Fe5Co2 (No. 12) by PBEsol => near-Fermi-level density of states (DOS, window half-width ≈ 0.2 eV) 0.693 states/eV per atom, spin polarisation in the vicinity of the Fermi level -14.13 %, largest local magnetic moment (spin contribution) 2.535 μB
Ag2CoNiAl4 (No. 99) by PET-OMat-S (machine-learned potential) => lowest optical phonon frequency at Γ (imaginary shown as negative) 47.91 cm^-1